Simulation summary

crystal, symmetry, system, functional, remark, result
Sc3AgN, Pm-3m, -, r2SCAN, -, volume 17.3 Å³/atom
K2PdSe2, Immm, -, r2SCAN, -, shear modulus 16 GPa; Young's modulus 42 GPa
Ti(CO3)2, P2_1/c, (001) slab, "HSE06, as a correction to r²SCAN+rVV10", about 0.6 eV less on a face of like energy, ionisation energy by HSE06 at the most stable face 10.22 eV; electron affinity by HSE06 6.67 eV
La2Al2Sn, Cmcm, (010) slab, RPBE, -, adsorption energy of N by RPBE -0.25 eV
Na2CdGeS4, I-4, (101) slab, r2SCAN, perhaps lowered by a distortion, surface energy 0.40 J/m2
Ca2HoTaO6, P2_1/c, (10-1) slab, r2SCAN, -, adsorption energy of CO on a metal or metalloid ion -0.38 eV
PrCd2Sb, P4/mmm, -, r²SCAN+rVV10, -, bulk modulus 59 GPa
Sr3GaN3, P6_3/m, -, HSE06, -, theoretical least direct gap 1.54 eV; theoretical band gap with spin-orbit coupling 1.43 eV
Cd2Ge2As3P, C2, -, TASK, -, theoretical band gap 0.84 eV
CdInPS, R3m, -, a fit to the RPA's screening (on r²SCAN's bands), -, inverse range of the screening 1.20 Å⁻¹
CsHgHF6, Cm, (110) slab, r2SCAN, -, surface energy 0.19 J/m2
Nb2NiSi2, C2/m, (31-1) slab, r2SCAN, "on (31−1), with the saddle 0.57 eV below the gas", barrier to splitting gaseous H2 in r2SCAN 0 eV